ordered Ge0.5Si0.5O2 [No. 20]
functional: DFT-PBEsol
a-axis lattice constant: 7.042 Å
length of lattice vector b: 7.046 Å
cell length c: 6.997 Å
density: 3.151 g/cm^3
nearest-neighbor distance averaged over all atoms: 1.660 Å
min. internuclear distance: 1.640 Å

FeNiPt(11-20) surface [No. 156], 5.3 Å thick film
functional: DFT-PBEsol
density of electronic states g(E) within roughly 0.2 eV on either side of the Fermi level: 1.111 states/eV per atom
degree of spin polarisation around E_F: -61.49 %
maximum spin magnetic moment on a single atom: 3.024 μB

ordered Ge0.4Si0.6 [No. 160], neutral lithium interstitial (Li_{i}), 40 atoms per supercell
functional: DFT-PBE
largest displacement of a host atom: 0.104 Å

zinc-blende AlP [F-43m]
functional: CHGNet 0.3.0 (machine-learned potential)
volume: 20.9 Å³ per atom

stishovite (SiO2) [P42/mnm], neutral Si vacancy, 48-atom cell
functional: DFT-r2SCAN
maximum spin magnetic moment on a single atom: 0.407 μB

ordered LiZn0.25Cd0.75P [No. 215]
functional: PET-OMAD-S+D3(BJ) (machine-learned potential)
volume: 16.8 Å³ per atom

AlGaNP(11-20) surface [No. 160], 5.1 Å thick film
functional: DFT-r2SCAN
CBM depth below vacuum: 4.57 eV

ordered Mg0.25Zn0.75O [No. 221], neutral oxygen vacancy (V_{O}) (next to 6 Zn), 32-site supercell, all Δμ = 0 relative to the elemental phases
functional: SevenNet-0 (machine-learned potential)
E_form: 4.46 eV